First-principles data

| Formula | Space group | Case | Method | Result |
|---|---|---|---|---|
| orthorhombic Lu1 N3 W1 | Pna2_1 | - | r2SCAN | mass per unit volume 11.41 g/cm^3; energy above the convex hull of competing phases 28 meV/atom; cohesion energy 6.49 eV atom⁻¹ |
| tetragonal B2 Ir2 Lu1 | P4/nmm | spin-paired calculation | r2SCAN | mass per unit volume 14.80 g/cm^3; cohesion energy 6.87 eV atom⁻¹; DOS at the Fermi level 0.38 per eV per atom |
| tetragonal Cs2 F13 K2 Ti3 | P4/mmm | - | r²SCAN+U | mass per unit volume 3.37 g/cm^3; energy above the convex hull of competing phases 96 meV/atom |
| rhombohedral K1 Ni2 O3 | R-3m | - | r²SCAN+rVV10 | mass per unit volume 4.11 g/cm^3; energy above the convex hull of competing phases 23 meV/atom; cohesion energy 4.52 eV atom⁻¹; DOS at the Fermi level 0.56 per eV per atom |